LAK predicts that HfGeO4 (hafnium germanate) (No. 14) (remark: doubtful: it includes the strain energy of another functional's geometry) has a formation energy per atom of -2.85 eV/atom.

optB88-vdW predicts that Na6ZnSb2 (No. 12) has a formation energy per atom of -0.32 eV/atom.

SCAN predicts that NbRh (Pmma) (remark: doubtful: it includes the strain energy of another functional's geometry) has a formation energy per atom of -0.44 eV/atom.

PBE+rVV10L gives TaMoS3Se (No. 156) (remark: doubtful: it includes the strain energy of another functional's geometry) a formation energy per atom of -0.96 eV/atom.

MACE-MPA-0 (machine-learned potential) gives PbAs2Sb2O9 (I4/mmm) a formation energy per atom of -1.24 eV/atom.

As measured, SiC (F-43m) has a formation enthalpy of -65.3 kJ/mol (cubic, beta, 298.15 K). DFT (LDA) gives 3C-SiC (F-43m) (remark: doubtful: it includes the strain energy of another functional's geometry) a formation energy per atom of -0.25 eV/atom.

MACE-MPA-0 (machine-learned potential) gives ZnHgSTe (R3m) a formation energy per atom of -0.36 eV/atom.

DFT-PBE gives NiCo2Se4 (No. 227) (remark: doubtful: it includes the strain energy of another functional's geometry) a formation energy per atom of -0.33 eV/atom.